DFT results

- orthorhombic Y6RhPt5 (Immm): r2SCAN meta-GGA bare intraband plasma frequency ħω_p 5.91 eV, lowest bare plasma energy over all polarisations 5.59 eV, lowest-energy plasmon 10.93 eV, −ε′/ε″ (633 nm) 0.61, percentage of solar radiation absorbed by an opaque slab 38 %, luminous transmittance of a 10 nm thick film 45 %
- orthorhombic FePd2 (Immm): r2SCAN meta-GGA bare intraband plasma frequency ħω_p 6.11 eV, lowest bare plasma energy over all polarisations 5.58 eV, −ε′/ε″ (633 nm) 0.17, percentage of solar radiation absorbed by an opaque slab 35 %, luminous transmittance of a 10 nm thick film 15 %, spectral width of the hyperbolic regime 0.00 eV